First-principles data

1. next CH3 adsorbed on the (111) face of iridium with an existing adlayer of 7.8 CH3/nm², simulation cell of 1.03 nm² in the surface plane: rev-vdW-DF2 shortest adsorbate-to-substrate C–Ir bond distance 2.11 Å, maximum C–H bond distance in the adsorbate 1.10 Å